| Compound | Space group | System | Method | Remark | Result |
|---|---|---|---|---|---|
| Ga2NP | P1, No. 1 | S on the P site (S_P) (site 2 of 2), 1/8 substitution | r²SCAN | - | lattice constant a 3.540 Å; lattice constant b 6.067 Å; lattice constant c 6.126 Å; mean distance from the doped site to its 4 nearest neighbours 2.389 Å; change in volume per atom 0.588 % |
| Ba-Pd-Bi compound Ba5Pd2Bi | Fmmm, No. 69 | neutral Ba monovacancy (V_Ba) (14-fold site), vs. pure elements, 32 atoms/cell | HSE | doubtful: it includes the strain energy of another functional's geometry | formation energy 0.10 eV |
| Ti5Co6Cu | C2/m | neutral Co vacancy (13-fold site), 24-atom cell, from the pure elements | GGA-PBEsol | - | formation energy 0.82 eV |
| BaCuPS4 | I-4, No. 82 | neutral P monovacancy (V_P), periodic cell with 28 atoms | r²SCAN | - | calculated widest gap near the Fermi level 1.806 eV; calculated gap between filled and empty levels 0.103 eV |
| Fe-Pd-Pt compound FePd2Pt2 | Cm, No. 8 | - | GGA-PBEsol | - | energy of mixing from FePt4 and FePd4 in the I4/m structure -11.61 meV/atom; Poisson's ratio (Hill average) 0.346; longitudinal speed of sound in a polycrystal 4.641 km/s; transverse speed of sound in a polycrystal 2.251 km/s; elastic Debye temperature 310.4 K |
| wurtzstannite copper zinc silicon selenide | - | B on the Si site (B_Si), 1/4 substitution | GGA-PBEsol | - | substitution energy 0.99 eV |
| ordered Sr3Al0.5Ga0.5O | Fm-3m, No. 225 | - | r²SCAN | - | formation energy -1.32 eV/atom |
| Co-Pt-Cu-Al compound Co2PtCu4Al3 | P3m1, No. 156 | Ni on the Cu site (Ni_Cu) (site 4 of 4), 1/12 substitution | r²SCAN | - | density of states within about 0.4 eV of the Fermi level 0.489 states/eV per atom; spin polarisation near the Fermi level -27.11 %; net spin moment of the cell 10.44 μB; largest spin moment on one atom 1.836 μB |
| L12 VIr3 | - | As on the Ir site (As_Ir), 8.33% As doping | GGA-PBEsol | - | density of states within about 0.4 eV of the Fermi level 0.792 states/eV per atom; spin polarisation near the Fermi level 20.52 %; net spin moment of the cell 1.269 μB; largest spin moment on one atom 0.394 μB |
| rubidium lithium cadmium oxide (RbLiCd3O4) | Cm, No. 8 | (010) face, 5.5 Å thin film | GAM | - | ionization potential 4.53 eV |
| SrAlSiN3 | P21, No. 4 | - | HSE | - | calculated widest gap near the Fermi level 4.614 eV; calculated gap between filled and empty levels 4.614 eV |
| CuAuAgZn4 | P2/m | - | SG4 | - | density of states within about 0.4 eV of the Fermi level 0.259 states/eV per atom |
| Fe-Pt-Cu compound FePt2Cu | Pmmm, No. 47 | Ru on the Fe site (Ru_Fe), 1/8 substitution | GAM | - | density of states within about 0.4 eV of the Fermi level 0.805 states/eV per atom; spin polarisation near the Fermi level -2.78 %; net spin moment of the cell 1.577 μB; largest spin moment on one atom 3.347 μB |
| strontium iridium indium silicide (Sr2Ir2InSi) | P4mm, No. 99 | - | BEEF-vdW | - | density of states within about 0.4 eV of the Fermi level 0.494 states/eV per atom |
| Cu3Au-type TaIr3 (311) surface | - | 5.9 Å thin film | HSE | doubtful: it includes the strain energy of another functional's geometry | surface energy 3.84 J/m2 |
| ordered In0.75Ga0.25Bi | P-43m, No. 215 | Sn on the Ga site (Sn_Ga), 1/4 substitution | HSE | - | density of states within about 0.4 eV of the Fermi level 0.375 states/eV per atom |